Computed values

DD-PBE0 predicts that the N_O defect in amorphous InGaZnO4 with a low mass density of 5.53 g cm⁻³ (O site with Ga–O = 1.88 Å and Zn–O = 1.96, 2.03, 2.12 Å before defect formation) (remark: a learned potential made the glass; not checked against measurements, and a related check on crystals missed; a single hole may be bound too weakly; one site in one model; includes a lasting rearrangement of the glass) has a transition level ε(+/0) measured down from the CBM of 0.81 eV, a transition level ε(0/−) measured down from the CBM of 1.58 eV, a transition level ε(+/0) measured from the VBM of 2.65 eV and a transition level ε(0/−) measured from the VBM of 1.88 eV.